Compound, Symmetry, System, Theory, Remark, Result
bixbyite In2O3, Ia-3, "Ga on In's site next to N on O's site, charge +3, spin 1, on the In site with 6 O at a mean 2.19 Å, about C1 symmetry, nucleus: In with 5 O at 2.08 to 2.17 Å, 2.9 Å from the atom with the most spin", HSE06, the ground state is unsure, quadrupolar coupling constant CQ of ¹¹⁵In 317 MHz; quadrupolar asymmetry parameter ηQ 0.16; integrated spin magnetization in the atom's Voronoi volume 0.009 electrons; Ns↑ − Ns↓ in the atom's PAW sphere -0.002 electrons; l = 1 component of the spin population in the atom's PAW sphere 0.001 electrons; integrated d spin density inside the atomic PAW sphere 0.004 electrons
amorphous 2:3:1 indium-gallium-zinc oxide, -, "O atom (bonded to 1 In and 2 Ga at 1.81 to 2.17 Å), defect-free, quenched sample 5", LAK on r2SCAN geometries, such values missed their lab check; a learned potential made the glass, C_Q(¹⁷O) 5.47 MHz
a-GaZnO (Ga:Zn = 5:1), -, "O atom (neighbours Ga at 1.91 Å (which has 5 O), Zn at 1.92 Å (5 O), Ga at 2.07 Å (5 O), Zn at 2.13 Å (5 O); 3.68 Å from the defect) at an O vacancy (charge 0; the missing O was bonded to 3 Ga; nearest metals Ga at 1.6 Å, Ga at 1.7 Å, Ga at 2.1 Å, Zn at 2.8 Å and Ga at 3.0 Å)", LAK ΔSCF on r2SCAN geometries, not checked against measurements; a learned potential made the glass, O 1s core-level binding energy shift relative to the O average in the defect-free film -1.23 eV
α-cristobalite SiO2(101) surface with 4.9 single silanol groups per nm², -, "band of the O-H stretch of weakly hydrogen-bonded OH bonded to Si (one mode per cell) at the reacting site after the step O-SiMe3* + SiH2Cl2 → O-SiH2Cl* + SiMe3Cl (earlier: SiMe3(NMe2) binds at O-H and loses NMe2 as HNMe2), 1.6 nm² cell", PBEsol, the product may have lower forms, d_avg of the bonds involved in the stretching mode 0.979 Å
one Zr solute atom at a top-plane substitutional site of the Ru(10-15) stepped surface, -, -, r2SCAN+rVV10 on rescaled rev-vdW-DF2 geometries, the same calculation in rev-vdW-DF2 missed its lab check on pure metals, "substitutional formation energy E_form (Zr supplied by solid zirconium, Ru removed to solid ruthenium) -2.03 eV; segregation energy ΔE_seg referenced to a like site 3.9 Å beneath the surface (negative values favour this site) -1.38 eV"
gaseous CoCl2(C2H4), -, name: dichloro(ethylene)cobalt, binary-encounter-Bethe (BEB) theory on G0W0 levels//ωB97X-D3(BJ), not checked against measurements, peak value of the total electron ionisation cross-section Q_ion 14.9 Å²; electron energy at the ionization cross section maximum 80 eV
polar orthorhombic hafnium dioxide, "Pca2_1, #29", "N_O-Si_Hf complex, charge 0, spin 1/2, on the O site with 3 Hf at a mean 2.10 Å, about C1 symmetry, nucleus: O with 1 Si at 1.73 Å and 2 Hf at 2.19 to 2.46 Å, 2.4 Å from the atom with the most spin", PBEsol on HSE06 geometries, this charge is never the stable one; the electron may be partly the host's own, isotropic hyperfine interaction with the oxygen-17 nucleus -25.4 MHz; ¹⁷O anisotropic HFCC A_aniso (A∥ = A_iso + 2A_aniso) -16.2 MHz; e²qQ/h for ¹⁷O -3.50 MHz; integrated spin magnetization in the atom's Voronoi volume 0.099 electrons
"F-Ge(100) surface (2×1, 1 F on each dimer atom)", -, "etch step (*Ge)2(*GeF)GeF + Br2(g) → (*Ge)2GeBrF + *GeBrF (Br2 breaking the Ge-Ge dimer bond), 1.28 nm² cell", r2SCAN+rVV10, "this method missed its lab check on barriers; a lower path may exist; a state is metallic, and so sensitive to the k-mesh; its electronic state is in doubt", ΔE‡ relative to the adsorbed reactants 0.63 eV; barrier height relative to the separated reactants 0.32 eV; activation energy of the reverse reaction 3.25 eV; overall activation barrier ΔE‡ (largest uphill difference between any state and a subsequent one) 0.63 eV
niobium disilicide (NbSi2), "P6_222, #180", "vacancy-assisted Al migration, on Si's site, paired with a vacancy of Si", r2SCAN, not checked against measurements; activation energies built on it missed their lab check, "migration energy along [001] 0.84 eV; upper bound on the migration barrier for three-dimensional diffusion 1.01 eV; maximum saddle-point energy of the dopant-moving jumps, with the lowest dopant–vacancy pair as zero 0.82 eV"
monoclinic zirconium oxide, "P2_1/c, #14", "Nb_Zr-F_i complex, charge -2, spin 1, about C1 symmetry, nucleus: F with 3 Zr at 2.20 to 2.40 Å and 5 O at 2.30 to 2.53 Å, part of the defect, 3.28 Å from the atom with the most spin", HSE06, in a test radical the isotropic part was over 25% off the all-electron value, Fermi contact hyperfine constant for ¹⁹F 1.65 MHz; ¹⁹F axial hyperfine parameter (A∥ − a_iso)/2 2.71 MHz
decomposition of adsorbed CH2CCH to adsorbed CH2C and adsorbed CH on the Pt(111) surface, -, -, optB88-vdW//rev-vdW-DF2, "the same calculation in rev-vdW-DF2 missed its lab check; the barrier may be far too high, as the top wasn't joined to the reactant; no saddle, as the path falls straight to the products", Ea along the proposed path (from the adsorbed reactant) 1.13 eV
PbZr0.5Ti0.5O3(001) thin-film capacitor (polar tetragonal P4mm phase) with O-terminated IrO2(101) electrodes at zero bias (short circuit), -, "11 cation planes thick, ending in (Zr,Ti)O2, ordered alloy, rutile IrO2 strained to fit the film, abrupt single-domain model", r2SCAN+rVV10, not checked against measurements; the electrode is strained by up to 5.9%; an electrode reconstructed, polarisation along the film normal at mid-thickness as a proportion of its bulk value 72 %
"uncharged 180° domain wall in an SnS-type monolayer of Sn2SeTe (Sn and Se above, Sn and Te below)", -, "started on a row with an upper metal, two walls per 6 cells", PBEsol, "not checked against measurements; the wall may be at a saddle, and functionals differ widely", domain wall energy (negative if stripe domains are favored) 7.98 meV/Å; ratio of the peak polar displacement between domain walls to that of the monodomain layer 0.52
amorphous 1:2:1 indium-gallium-zinc oxide, -, "O atom (bonded to 1 Ga and 3 Zn; 3.68 Å from the defect) at interstitial H (charge +1; as a hydroxyl; nearest metals Ga at 2.3 Å, In at 2.6 Å, Ga at 2.8 Å, Ga at 2.8 Å and Ga at 2.9 Å)", LAK on r2SCAN geometries, such values missed their lab check; a learned potential made the glass, C_Q(¹⁷O) 1.37 MHz
a-InZnO (In:Zn = 1:1), -, "In atom (with a share of the trapped electrons; neighbours O at 2.13, 2.14, 2.15 and 2.45 Å; nearest metal Zn at 2.76 Å; 1.9 Å from the defect) at an O vacancy (charge 0; the missing O was bonded to 1 In and 2 Zn; nearest metals Zn at 1.4 Å, Zn at 1.7 Å, In at 1.9 Å, Zn at 3.4 Å and Zn at 3.5 Å)", LAK on r2SCAN geometries, "such values missed their lab check, which had only other elements; a learned potential made the glass", indium-115 quadrupolar coupling C_Q 91 MHz; ηQ 0.80
the reaction SiH3N(CH3)2* → SiH2N(CH3)2* + H* on Si-terminated Mo3Si(110) precovered with 16.3 O per nm², -, 1.35 nm² cell, rev-vdW-DF2, "this method missed its lab check on clean surfaces' barriers; the surface itself rearranges; counts from the reactant's rearranged layer; the top may be too high, as its layer is in a higher form than the reactant's; the search may have missed a lower arrangement of the layer; may include a further rebuilding of the surface; any barrier to entering the layer is left out", saddle-point energy with respect to the gaseous reactant -0.88 eV
Re at the coincidence interface of Mo(110) with Ti(0001), -, "substituting on the most open Mo site, one solute atom per 1.05 nm², matched at 15:14 surface cells, rotated by 0.4°, Ti strained by 1.4% and -0.6%", r2SCAN, "not checked against measurements; an idealized interface, with no sites tried inside the Ti; the partner has distorted; a lower, rearranged form isn't counted; may depend strongly on the coverage", impurity segregation energy with respect to the substitutional position in bulk Mo (negative = attractive) -0.31 eV
amorphous In-Ga-Zn oxide (In:Ga:Zn = 10:1:1), -, "O atom (neighbours In at 2.14 Å (which has 5 O), In at 2.15 Å (5 O), In at 2.26 Å (6 O), In at 2.40 Å (5 O); 2.37 Å from the defect) at an O vacancy (charge +2; the missing O was bonded to 4 In; nearest metals In at 2.1 Å, In at 2.2 Å, In at 2.5 Å, In at 2.6 Å and Zn at 3.4 Å)", HSE06 on r2SCAN geometries, such values missed their lab check; a learned potential made the glass, C_Q(¹⁷O) 4.45 MHz; ηQ 0.19
O vacancy decorated with 2 H atoms in the interfacial region of HfO2 on Si(001), -, "6.5 Å into the amorphous HfO2 from interface 1, the upper (001) face of Si against HfO2", TASK, one site in one model; the same calculation in HSE06 missed its lab check, thermodynamic transition level ε(+2/0) relative to the Si valence band maximum 0.74 eV
reaction Pt(CH3)3(Cp)* → Pt(cyclo[CCHCHCHCH])(CH3)3* + H* on Si-terminated PtSi(011) (axes b < a < c) precovered with 5.7 I per nm², -, 1.58 nm² cell, harmonic transition-state theory on optB88-vdW//rev-vdW-DF2, "the same calculation in rev-vdW-DF2 missed its lab check on clean surfaces' barriers; the surface itself rearranges; the layer rearranges into a higher form than its reference, and a lower one may exist; may be too fast, as any rise to the separated fragments isn't counted", log10 k_fwd (s⁻¹) at 200 °C -7.4; log10 k_fwd (s⁻¹) at 300 °C -4.1; log10 k_fwd (s⁻¹) at 400 °C -1.8
hydroxylated anatase TiO2(001) surface (4.7 terminal OH/nm²), -, "surface Ti atom (bonded to 4 O, and to 2 N of the adsorbate; 1.4 Å below the adsorbate-free surface's top heavy atom) beside the adsorbed product of the step OH* + N2H4 → NHNH2* + H2O, coverage 0.78 per nm²", r2SCAN+rVV10, the real surface's full reconstruction is left out; the product may have lower forms, shortest Ti–O bond 1.78 Å; longest Ti–O bond 2.05 Å; shortest Ti–N_ads bond distance 1.97 Å; Ti-N bond length to adsorbate (max) 2.14 Å
InAl3P4, "P-43m, #215", "Ti_Al, an ordered alloy", DD-RSH-CAM, this method missed its lab check on levels, PL band width W(300 K) for electron capture by the +1 state 0.30 eV
Mo, Im-3m, "Ti-B pair (Ti on Mo's site and interstitial B), 108-site supercell", RPBE on rescaled r2SCAN geometries, "not checked against measurements; the interaction reaches far, so further shells and periodic images may matter", Eb of the most stable configuration found (Eb > 0 for attraction) 0.078 eV
In on Si's site near the interface of amorphous SiO2 on amorphous InGaZnO4 (model 2), -, "5.7 Å into the amorphous SiO2 from interface 1, at a site bonded to 4 O, Fermi level at the VBM of amorphous InGaZnO4, against tetragonal In and Si", HISS, one site in one model; a hybrid's energy for a metal is a doubtful reference; not checked against measurements, defect formation energy in charge state +1 7.14 eV; defect formation energy in charge state 0 7.50 eV; defect formation energy in charge state -1 8.40 eV
a-GaZnO (Ga:Zn = 2:1), -, "O atom (neighbours Ga at 1.83 Å (which has 3 O), Ga at 1.84 Å (4 O), Zn at 2.05 Å (4 O); 2.84 Å from the defect) at interstitial H (charge -1; as H on metal; nearest metals Ga at 1.6 Å, Zn at 2.1 Å, Zn at 2.8 Å, Ga at 2.9 Å and Zn at 3.5 Å)", HSE06 on r2SCAN geometries, "such values missed their lab check; a learned potential made the glass; usually not the lowest form at this charge; includes a lasting rearrangement of the glass; the sign means little, as η is near 1", C_Q(¹⁷O) 5.12 MHz; ηQ 0.95
the reactant complex of the gas-phase ligand exchange WH2Br3 + SiH4 → WH3Br2 + SiH3Br, -, doublet, ωB97X-D3(BJ), -, relative entropy at 298 K and 1 bar (vs. separated reactants) -155.8 J/(mol K); r_W–Si (extra reactant–reactant bond) 2.99 Å; W-Si Mayer bond order (extra bond between the reactants) 0.26; Hirshfeld charge of the first reactant fragment -0.08 e; Nα − Nβ on the first reactant fragment 0.95
amorphous In-Ga-Zn oxide (In:Ga:Zn = 5:1:6), -, "O atom (bonded to 1 In, 1 Ga and 2 Zn; 2.85 Å from the defect) at interstitial H (charge +1; as a hydroxyl; nearest metals Zn at 2.4 Å, Zn at 2.4 Å, In at 2.6 Å, Ga at 2.7 Å and In at 2.9 Å)", LAK on r2SCAN geometries, such values missed their lab check; a learned potential made the glass, C_Q(¹⁷O) 1.88 MHz
a-InGaO (In:Ga = 1:5), -, "Ga atom (bonded to 5 O; 2.95 Å from the defect) at an O vacancy holding two H (charge +2; as one H on metal and a hydroxyl; the missing O was bonded to 1 In and 2 Ga; nearest metals Ga at 1.8 Å, Ga at 1.9 Å, In at 2.5 Å, Ga at 3.2 Å and Ga at 3.6 Å)", r2SCAN, such values missed their lab check; a learned potential made the glass, quadrupole interaction constant C_Q of the ⁷¹Ga nucleus -5.2 MHz; ηQ 0.44
the reaction W(CH3)6(g) + 3 N2H4(g) → W(s) + 6 HCN(g) + 12 H2(g), -, -, rev-vdW-DF2, "this method missed its lab check, putting depositions too far uphill", "reaction energy from total electronic energies 6.34 eV; free energy change of the reaction at 200 °C, 1 bar of each gas -5.04 eV; free energy change of the reaction at 300 °C, 1 bar of each gas -6.85 eV; free energy change of the reaction at 400 °C, 1 bar of each gas -8.69 eV"
cation-codoped polar orthorhombic Hf0.5Zr0.5O2 containing Sr (6.25% of cation sites) and Ta (12.5% of cation sites), -, "stress-free, one quasi-random Hf13Zr13Ta4Sr2O64 cell, uniform polarization reversal with the polar and spacer layers swapping roles", r2SCAN, not checked against measurements; another path to the same state is lower, activation barrier for ferroelectric switching 35.7 meV per formula unit
aqueous reaction with reactants HOCl and SiH(SiH3)2(OSiH3) and products HCl and Si(OH)(SiH3)2(OSiH3), -, "undissociated molecules at 1 mol/L in pure water, no explicit solvent", LC-ωPBE-D3(BJ)/SMD//B3LYP-D4, checked against only a few measurements, ΔG of reaction (25 °C) -350.2 kJ mol⁻¹
a-InZnO (In:Zn = 1:3), -, "O atom (of a hydroxyl; neighbours Zn at 1.99 Å (which has 4 O), In at 2.22 Å (4 O), Zn at 2.42 Å (5 O); H at 0.978 Å; 0.98 Å from the defect) at interstitial H (charge -1; as a hydroxyl; nearest metals Zn at 2.5 Å, In at 2.5 Å, Zn at 2.6 Å, In at 2.7 Å and Zn at 2.7 Å)", r2SCAN, "such values missed their lab check; a learned potential made the glass; it may ionize in a larger cell; metals trap two of the electrons, and in HSE06 such forms are almost never as stable as charge +1", C_Q(¹⁷O) -4.90 MHz; ηQ 0.72